DFT results

Crystal, Symmetry, Case, Functional, Remark, Effective mass of electrons [m_e]
C₁₀H₂₄Cu₂N₄O₈, P1̄, at 8 gigapascals, LDA, not the ground state; doubtful: the gap is so narrow that the bands may be inverted, 2.42